Calculated properties

crystal, system, theory, remark, result
amorphous InGaZnO4 (cooled at 3 K/ps), "O atom (bonded to 3 In and 1 Zn; 2.60 Å from the defect) at interstitial H (charge -1; as H on metal; nearest metals Zn at 1.7 Å, Zn at 1.9 Å, In at 2.2 Å, Ga at 2.7 Å and Ga at 3.1 Å)", HSE06 on r2SCAN geometries, such values missed their lab check; a learned potential made the glass; usually not the lowest form at this charge; includes a lasting rearrangement of the glass, nuclear quadrupole coupling constant C_Q of ¹⁷O -2.63 MHz
"In-Ga-Zn oxide (amorphous, 3:1:2 metal atomic ratio)", "O atom (bonded to 2 In, 1 Ga and 1 Zn at 1.95 to 2.43 Å), defect-free quenched configuration #2", HSE06 on r2SCAN geometries, such values missed their lab check; a learned potential made the glass, nuclear quadrupole coupling constant C_Q of ¹⁷O 2.78 MHz
"In-Ga-Zn oxide (amorphous, 2:3:1 metal atomic ratio)", "O atom (bonded to 1 In, 1 Ga and 1 Zn; 2.93 Å from the defect) at interstitial H (charge +1; as a hydroxyl; nearest metals Ga at 2.4 Å, In at 2.6 Å, In at 2.9 Å, Zn at 3.0 Å and Ga at 3.1 Å)", HSE06 on r2SCAN geometries, such values missed their lab check; a learned potential made the glass; includes a lasting rearrangement of the glass, nuclear quadrupole coupling constant C_Q of ¹⁷O 5.71 MHz
"In-Ga-Zn oxide (amorphous, 1:3:2 metal atomic ratio)", "O atom (bonded to 1 In and 2 Ga; 3.19 Å from the defect) at interstitial H (charge -1; as a hydroxyl; nearest metals Ga at 2.4 Å, Zn at 2.7 Å, Ga at 2.9 Å, In at 3.1 Å and In at 3.2 Å)", r2SCAN, "such values missed their lab check; a learned potential made the glass; metals trap two of the electrons, and in HSE06 such forms are almost never as stable as charge +1; includes a lasting rearrangement of the glass", nuclear quadrupole coupling constant C_Q of ¹⁷O 2.68 MHz; EFG asymmetry parameter η 0.81
"In-Ga-Zn oxide (amorphous, 1:1:2 metal atomic ratio)", "O atom (bonded to 1 Ga and 2 Zn; 3.05 Å from the defect) at an O vacancy (charge 0; the missing O was bonded to 1 In, 1 Ga and 1 Zn; nearest metals Ga at 1.4 Å, In at 1.8 Å, Zn at 2.4 Å, Zn at 3.2 Å and Zn at 3.3 Å)", LAK on r2SCAN geometries, such values missed their lab check; a learned potential made the glass, nuclear quadrupole coupling constant C_Q of ¹⁷O 4.39 MHz
amorphous gallium zinc oxide with an atomic Ga:Zn ratio of 2:1, "O atom (bonded to 3 Ga; 2.58 Å from the defect) at an O vacancy holding two H (charge +2; as one H on metal and a hydroxyl; the missing O was bonded to 3 Ga; nearest metals Ga at 1.6 Å, Ga at 2.0 Å, Ga at 2.7 Å, Ga at 3.4 Å and Ga at 3.4 Å)", LAK on r2SCAN geometries, such values missed their lab check; a learned potential made the glass; includes a lasting rearrangement of the glass, nuclear quadrupole coupling constant C_Q of ¹⁷O 5.33 MHz
"In-Ga-Zn oxide (amorphous, 3:1:1 metal atomic ratio)", "O atom (bonded to 3 In and 1 Zn; 3.25 Å from the defect) at an O vacancy (charge +2; the missing O was bonded to 2 In and 2 Zn; nearest metals In at 2.2 Å, In at 2.3 Å, Zn at 2.4 Å, Zn at 2.8 Å and Zn at 3.0 Å)", LAK on r2SCAN geometries, such values missed their lab check; a learned potential made the glass, nuclear quadrupole coupling constant C_Q of ¹⁷O 3.24 MHz
"In-Ga-Zn oxide (amorphous, 1:2:1 metal atomic ratio)", "O atom (neighbours Ga at 1.89 Å (which has 4 O), Zn at 1.99 Å (4 O), Ga at 1.99 Å (4 O), In at 2.29 Å (5 O); 2.43 Å from the defect) at interstitial H (charge -1; as H on metal; nearest metals Ga at 1.7 Å, In at 2.1 Å, In at 2.4 Å, Zn at 2.8 Å and In at 3.0 Å)", HSE06 on r2SCAN geometries, such values missed their lab check; a learned potential made the glass; usually not the lowest form at this charge; includes a lasting rearrangement of the glass, nuclear quadrupole coupling constant C_Q of ¹⁷O -2.99 MHz; EFG asymmetry parameter η 0.44